W-Ir-Al compound WIr2Al8 [No. 71], (001) surface, 11.0 Å film / r2SCAN meta-GGA / average nearest-neighbour interatomic distance 2.545 angstrom / slab thickness between the outermost nuclei 9.529 angstrom / closest atom–atom distance 2.440 angstrom
Na2ZrCl6 [R-3], sheet, 2 layers / HSEsol / calculated E_gap 5.08 eV
Ba-Ag-Zn compound BaAgZn2 [No. 160], (11-20) surface, 9.0 Å film / HSE06 hybrid DFT / calculated E_gap 0.00 eV
Mg-Ir-Rh-Ga compound Mg3Ir2RhGa3 [No. 189], (10-10) surface, 6.3 Å film / PET-OMAD-S (machine-learned potential) / E_surf 1.64 J/m^2
MoWB4 [Cm] / PBEsol+DMFT / calculated E_gap 0.00 eV
Mg-Sc-Au compound MgSc2Au [No. 123], silver-for-magnesium substitution, 1 in 8 / N12 / N(E) within ~0.4 eV of EF 0.920 states/eV per atom
Ru-Pd-Ga compound Ru5PdGa6 [No. 71], (001) surface, 12.7 Å film / HSE06 hybrid DFT / calculated E_gap 0.00 eV
rock-salt InTe, gold-for-indium substitution, 1 in 16 / SevenNet-l3i5 (machine-learned potential) / substitutional energy 0.68 eV